Computed values

According to DFT-r2SCAN, CeRu2B2 (Fddd) (remark: the magnetic order is undecided) has a largest local moment of 0.56 μB and an unsigned degree of spin polarisation at E_F of 68 %. According to rev-vdW-DF2, PtTe2Br6 (P-1) (remark: the crystal is unstable) has a reaction energy for loss of bromine as a solid of 0.20 eV per Br atom. At the PBEsol against the same mixture level, B2 nickel monoaluminide (compare: mixture) shows a ΔE vs. competing-phase mixture (PBEsol) of -55 meV atom⁻¹. According to HSE06+D3, ordered MgTe0.5Se0.5 (Cmmm) has a computed minimum direct band gap of 3.46 eV and a theoretical density of 3.58 g/cm^3. At the DFT-r2SCAN level, NaUOsO6 (P2_1) shows a formation enthalpy of -2.23 eV per atom. According to DFT-HSE06, MgSi(BO3)2 (R-3) has a formation enthalpy of -2.66 eV per atom. According to DFT-PBE, high-temperature hexagonal CsCuCl3 (P63/mmc) has a largest local moment of 0.55 μB, a saturation magnetization of 0.08 T, an unsigned degree of spin polarisation at E_F of 100 % and a FM stabilisation energy against the most favourable competing order of 0.0 meV per magnetic atom. In the lab, CsCuCl3 (phase not stated) shows an ordered moment of 0.58 μB (for Cu, 4.2 K, neutron diffraction). At the DFT (LDA) level, Cu2Ni(CN)3 (Cmc2_1) (compare: elements) shows a volume V calculated within the local density approximation (LDA) of 10.50 Å³ per atom, an E_form calculated within the LDA of 0.431 eV per atom and a highest LDA on-site magnetic moment of 0.64 μB. According to r2SCAN+U, KNaNi2O4 (Cm) has a theoretical density of 4.68 g/cm^3. According to DFT-PBE, Li3CuMn2S4 (I-42m) has a largest local moment of 3.79 μB, a saturation magnetization of 0.00 T and a FM stabilisation energy against the most favourable competing order of -226 meV per magnetic atom. According to DFT-HSE06, BeN2 (beryllium dinitride) (P6_3/m) has a computed minimum direct band gap of 1.80 eV. According to derived from G0W0 with the Bethe-Salpeter equation (from r2SCAN), Rb2TiO3 (rubidium metatitanate) (Cmcm) has a computed absolute deviation of the optical gap from 3.9 eV of 0.60 eV. According to DFT-PBE, RbGeCl3 (rubidium germanium trichloride) (P2_1/m) has a theoretical density of 2.55 g/cm^3, an energy relative to competing phases of -82 meV atom⁻¹ and a cohesive energy per atom of 3.13 eV per atom. At the DFT-PBE level, Ba2PbTiO6 (Fm-3m) shows a theoretical density of 7.15 g/cm^3, an energy relative to competing phases of 19 meV atom⁻¹ and a cohesive energy per atom of 5.45 eV per atom. According to the free ion's multiplets, BaTbAgS3 (C2/m) has a theoretical free-ion effective moment per f ion at 300 K of 9.7 μB. At the DFT-r2SCAN level, Rb2BiInF6 (C2/m) shows a net magnetic moment μ of 0.00 μ_B/atom.